Q: What does r2SCAN give for a Ga atom (bonded to 4 O; 3.78 Å from the defect) at interstitial H (charge +1; as a hydroxyl; nearest metals In at 2.5 Å, In at 2.6 Å, In at 2.7 Å, Zn at 2.9 Å and Ga at 3.2 Å) in a-InGaZnO₄ (low density, 4.75 g/cc) (remark: not checked against measurements; a learned potential made the glass; without the cell's charged background, about 0.2 eV higher per unit of positive charge; with the core hole its sign may differ)?
A: The Ga 1s binding energy shift in the initial-state approximation, relative to the Ga mean in the pristine film is -0.17 eV and the Ga 1s binding energy shift in the initial-state approximation, relative to the same atom without the defect is 0.05 eV.

Task: estimate the r2SCAN result for a Ga atom (bonded to 4 O; to 5 O without the defect; 2.27 Å from the defect) at an O vacancy (charge +2; the missing O was bonded to 2 In, 1 Ga and 1 Zn; nearest metals In at 2.2 Å, Ga at 2.3 Å, In at 2.3 Å, Zn at 2.9 Å and Zn at 3.4 Å) in amorphous In-Ga-Zn oxide (In:Ga:Zn = 2:1:3) (remark: not checked against measurements; a learned potential made the glass; includes a lasting rearrangement of the glass; without the cell's charged background, about 0.2 eV higher per unit of positive charge; with the core hole its sign may differ).
Answer: Ga 1s binding energy shift in the initial-state approximation, relative to the Ga mean in the pristine film -0.34 eV and Ga 1s binding energy shift in the initial-state approximation, relative to the same atom without the defect -0.17 eV

Task: estimate the r2SCAN result for a Ga atom (bonded to 4 O; 3.66 Å from the defect) at an O vacancy holding one H (charge +1; as H on metal; the missing O was bonded to 1 Ga and 3 Zn; nearest metals Zn at 1.7 Å, Zn at 1.8 Å, Zn at 2.6 Å, Ga at 3.2 Å and Ga at 3.2 Å) in amorphous GaZnO_x (Ga/Zn = 1/1) (remark: not checked against measurements; a learned potential made the glass; includes a lasting rearrangement of the glass; without the cell's charged background, about 0.2 eV higher per unit of positive charge; with the core hole its sign may differ).
Answer: Ga 1s binding energy shift in the initial-state approximation, relative to the Ga mean in the pristine film 0.42 eV and Ga 1s binding energy shift in the initial-state approximation, relative to the same atom without the defect 0.29 eV

Q: What does r2SCAN give for a Ga atom (bonded to 4 O; 3.83 Å from the defect) at an O vacancy holding two H (charge 0; as two H on metals; the missing O was bonded to 2 In and 1 Zn; nearest metals In at 2.0 Å, Zn at 2.3 Å, In at 2.4 Å, Ga at 2.8 Å and Ga at 3.4 Å) in amorphous In-Ga-Zn oxide (In:Ga:Zn = 3:2:1) (remark: not checked against measurements; a learned potential made the glass; with the core hole its sign may differ)?
A: The Ga 1s binding energy shift in the initial-state approximation, relative to the Ga mean in the pristine film is 0.04 eV and the Ga 1s binding energy shift in the initial-state approximation, relative to the same atom without the defect is 0.07 eV.

Q: What does r2SCAN give for a Ga atom (bonded to 4 O; 3.26 Å from the defect) at interstitial H (charge -1; as H on metal; nearest metals In at 1.9 Å, In at 2.0 Å, Zn at 2.8 Å, In at 2.9 Å and Ga at 3.2 Å) in In-Ga-Zn oxide (amorphous, 1:4:1 metal atomic ratio) (remark: not checked against measurements; a learned potential made the glass; usually not the lowest form at this charge; without the cell's charged background, about 0.2 eV higher per unit of positive charge; with the core hole its sign may differ)?
A: The Ga 1s binding energy shift in the initial-state approximation, relative to the Ga mean in the pristine film is -0.47 eV and the Ga 1s binding energy shift in the initial-state approximation, relative to the same atom without the defect is -0.17 eV.

Q: What does r2SCAN give for a Ga atom (bonded to 5 O; to 6 O without the defect; 2.46 Å from the defect) at an O vacancy (charge +2; the missing O was bonded to 2 In and 2 Ga; nearest metals In at 2.1 Å, Ga at 2.4 Å, Ga at 2.5 Å, In at 2.5 Å and Ga at 3.6 Å) in amorphous InGaO_x (In/Ga = 1/2) (remark: not checked against measurements; a learned potential made the glass; without the cell's charged background, about 0.2 eV higher per unit of positive charge; with the core hole its sign may differ)?
A: The Ga 1s binding energy shift in the initial-state approximation, relative to the Ga mean in the pristine film is -0.14 eV and the Ga 1s binding energy shift in the initial-state approximation, relative to the same atom without the defect is 0.26 eV.

Task: estimate the r2SCAN result for a Ga atom (bonded to 4 O; 3.29 Å from the defect) at an O vacancy holding one H (charge +1; as H on metal; the missing O was bonded to 1 Ga and 2 Zn; nearest metals Ga at 1.7 Å, Zn at 1.9 Å, Zn at 2.9 Å, Ga at 3.4 Å and Zn at 3.4 Å) in In-Ga-Zn oxide (amorphous, 1:1:4 metal atomic ratio) (remark: not checked against measurements; a learned potential made the glass; without the cell's charged background, about 0.2 eV higher per unit of positive charge; with the core hole its sign may differ).
Answer: Ga 1s binding energy shift in the initial-state approximation, relative to the Ga mean in the pristine film 0.02 eV and Ga 1s binding energy shift in the initial-state approximation, relative to the same atom without the defect 0.07 eV

Task: estimate the r2SCAN result for a Ga atom (bonded to 4 O; 3.19 Å from the defect) at an O vacancy holding one H (charge +1; as H on metal; the missing O was bonded to 2 Ga and 1 Zn; nearest metals Ga at 1.8 Å, Zn at 1.9 Å, Zn at 2.5 Å, Ga at 3.2 Å and Zn at 3.6 Å) in amorphous GaZnO_x (Ga/Zn = 1/2) (remark: not checked against measurements; a learned potential made the glass; includes a lasting rearrangement of the glass; without the cell's charged background, about 0.2 eV higher per unit of positive charge; with the core hole its sign may differ).
Answer: Ga 1s binding energy shift in the initial-state approximation, relative to the Ga mean in the pristine film 0.42 eV and Ga 1s binding energy shift in the initial-state approximation, relative to the same atom without the defect 0.23 eV

Task: estimate the r2SCAN result for a Ga atom (bonded to 4 O; 2.60 Å from the defect) at an O vacancy (charge +2; the missing O was bonded to 3 Ga; nearest metals Ga at 2.4 Å, Ga at 2.5 Å, Ga at 2.6 Å, Ga at 3.5 Å and Ga at 3.5 Å) in glassy Ga₂O₃ (remark: not checked against measurements; a learned potential made the glass; includes a lasting rearrangement of the glass; without the cell's charged background, about 0.2 eV higher per unit of positive charge; with the core hole its sign may differ).
Answer: Ga 1s binding energy shift in the initial-state approximation, relative to the Ga mean in the pristine film 0.24 eV and Ga 1s binding energy shift in the initial-state approximation, relative to the same atom without the defect -0.01 eV

Q: What does r2SCAN give for a Ga atom (bonded to 4 O; 2.31 Å from the defect) at an O vacancy holding two H (charge +2; as one H on metal and a hydroxyl; the missing O was bonded to 3 Ga; nearest metals Ga at 2.0 Å, Ga at 2.2 Å, Ga at 2.6 Å, Ga at 3.2 Å and Ga at 3.4 Å) in amorphous In-Ga oxide (In:Ga = 1:5) (remark: not checked against measurements; a learned potential made the glass; without the cell's charged background, about 0.2 eV higher per unit of positive charge; with the core hole its sign may differ)?
A: The Ga 1s binding energy shift in the initial-state approximation, relative to the Ga mean in the pristine film is 0.14 eV and the Ga 1s binding energy shift in the initial-state approximation, relative to the same atom without the defect is 0.03 eV.

Q: What does r2SCAN give for a Ga atom (bonded to 4 O; 2.97 Å from the defect) at interstitial H (charge +1; as a hydroxyl; nearest metals Zn at 2.4 Å, Zn at 2.5 Å, In at 2.8 Å, Ga at 3.0 Å and In at 3.1 Å) in amorphous In-Ga-Zn oxide (In:Ga:Zn = 2:1:2) (remark: not checked against measurements; a learned potential made the glass; without the cell's charged background, about 0.2 eV higher per unit of positive charge; with the core hole its sign may differ)?
A: The Ga 1s binding energy shift in the initial-state approximation, relative to the Ga mean in the pristine film is 0.10 eV and the Ga 1s binding energy shift in the initial-state approximation, relative to the same atom without the defect is 0.20 eV.

Task: estimate the r2SCAN result for a Ga atom (bonded to 4 O; 2.72 Å from the defect) at interstitial H (charge +1; as a hydroxyl; nearest metals Ga at 2.7 Å, In at 2.8 Å, In at 2.8 Å, In at 2.8 Å and Zn at 2.9 Å) in In-Ga-Zn oxide (amorphous, 3:1:2 metal atomic ratio) (remark: not checked against measurements; a learned potential made the glass; includes a lasting rearrangement of the glass; without the cell's charged background, about 0.2 eV higher per unit of positive charge; with the core hole its sign may differ).
Answer: Ga 1s binding energy shift in the initial-state approximation, relative to the Ga mean in the pristine film 0.04 eV and Ga 1s binding energy shift in the initial-state approximation, relative to the same atom without the defect -0.22 eV